{"compound": "Ba₂SrGe₆", "space_group": "Immm", "system": "K_Sr, 1 in 4", "method": "DFT (r2SCAN)", "a-axis lattice constant [angstrom]": 4.836, "unit-cell edge length b [angstrom]": 7.013, "unit-cell parameter c [angstrom]": 16.37, "average nearest-neighbor distance at the 12-coordinate dopant site [angstrom]": 3.523, "relative change in mean atomic volume [%]": 0.861}
{"compound": "dithallium oxide (Tl₂O)", "space_group": "R3̄m", "system": "atomically thin sheet, 1 layer", "method": "rev-vdW-DF2", "EA [eV]": 4.00}